Mo2N (fcc metal with ordered N in half of its octahedral holes)(001) / bcc W(110) junction, stacking from bottom to top, 3:8 coincidence cell, strain ≤ 2.7%, close-packed rows rotated by 8° from one crystal to the next by r2SCAN (remark: an idealized interface) -> net Bader charge per area of the lower Mo2N -0.8 e/nm², net Bader charge per area of the upper W 0.8 e/nm²